Computed values

formula; space group; case; functional; remark; result
sodium lithium carbide Na5LiC6; Imm2, no. 44; (010) face, film 12.1 angstroms in thickness; WC; -; calculated band gap 3.45 eV
NiCuAl5; R3m; In substituting for Al (site 3 of 5), 1 in 20; r²SCAN+SOC; doubtful: it includes the strain energy of another functional's geometry; substitution energy 1.00 eV
Sn2Ge3Si7; P3m1, no. 156; neutral missing Ge atom (v_Ge) (site 2 of 3), pure-element reservoirs, 36-atom supercell; r²SCAN+rVV10; doubtful: it includes the strain energy of another functional's geometry; formation energy 3.74 eV
scandium indium aluminum nitride ScIn3AlN5; R3m, no. 160; C on the N site (C_N) (site 5 of 5), 1/15 substitution; GGA-PBEsol; -; "net spin moment of the cell 1 μB; largest spin moment on one atom 0.309 μB"
lithium iron cobalt oxide Li2FeCoO4; R-3m, no. 166; -; PBEsol0; doubtful; calculated widest gap near the Fermi level 4.304 eV
HfZrSi2O8; I-4m2, no. 119; neutral missing O atom (v_O) (site 2 of 2), pure-element reservoirs, 36-atom supercell; rVV10; doubtful: it includes the strain energy of another functional's geometry; formation energy 5.66 eV
cubic Rb2KGaF6; -; Cs on the K site (Cs_K), 1/4 substitution; PBE0@PBE; -; "calculated widest gap near the Fermi level 8.686 eV; calculated gap between filled and empty levels 8.686 eV"
nickel; -; (111) face, film 7.9 angstroms in thickness; GGA-PBE; -; net magnetic moment 0.65 μB/atom
SiO2; -; (001) film, about 7 Å thick, with S for the outermost O; GGA-PBE; -; "mean distance to the nearest neighbour 1.675 Å; height between the outermost atoms 7.757 Å; distance from a replaced site to the nearest atom of the rest of the film 1.943 Å"
δ-tungsten mononitride; P-6m2, no. 187; P on the N site (P_N), 1/18 substitution; GGA-PBEsol; -; substitution energy 1.24 eV
Al3PSb2; Imm2; (100) surface, 6.3 Å film; HSE06@PBE; -; calculated band gap 0.64 eV
disodium tetrasulfide; I-42d, no. 122; neutral missing Na atom (v_Na) (4-fold site), 24-atom host supercell; PBEsol+D3(BJ); -; "net spin moment of the cell 0.967 μB; largest spin moment on one atom 0.068 μB"
BaNi2PAs; I4mm; -; PET-OMat-S (machine-learned potential); -; formation energy -0.71 eV/atom
InAl2PAs2; I-4m2, no. 119; -; LDA; doubtful: it includes the strain energy of another functional's geometry; formation energy -0.40 eV/atom
InAlPAs; R3m, no. 160; (11-20) face, film 6.1 angstroms in thickness; GGA-PBEsol; -; "mean distance to the nearest neighbour 2.433 Å; distance between the film's outermost nuclei 4.826 Å; shortest distance between two atoms 2.348 Å"
SbBr3; R-3; sheet, 2 layers; LDA; -; electron affinity 4.32 eV
silver indium aluminum selenide Ag2InAlSe4; I-4, no. 82; (100) face, film 9.0 angstroms in thickness; GGA-PBEsol; -; electron affinity 5.10 eV
AgInOSe; I212121; -; GGA-PBEsol; doubtful; density of states within about 0.4 eV of the Fermi level 0.074 states/eV per atom
HfZrSeS3O2; -; ultrathin sheet; HSEsol; -; calculated band gap 2.24 eV
Zn2PI; -; S substituting for P in a sheet, 1 in 9; GGA-PBE; -; "calculated widest gap near the Fermi level 0.636 eV; calculated gap between filled and empty levels 0.295 eV"
Co2SiGe; P21, no. 4; -; vdW-DF-cx; -; calculated band gap 0.00 eV
chromium tungsten molybdenum oxide CrWMoO9; P2/m, no. 10; -; PET-MAD-S 1.6 (machine-learned potential); -; bulk modulus 170 GPa
scandium cobalt indium nitride ScCo6InN2; P4/mmm, no. 123; neutral missing Co atom (v_Co) (site 2 of 3), 40-atom host supercell; GGA-PBEsol; -; "mean outward shift of the defect site's first shell of neighbours 0.033 Å; largest shift of a host atom 0.101 Å"
MnCr2O4; I41md; P substituting for O (site 1 of 2), 1 in 16; GGA-PBEsol; -; "lattice constant a 6.006 Å; lattice constant c 8.215 Å; mean distance from the doped site to its 4 nearest neighbours 2.233 Å; change in volume per atom 2.409 %"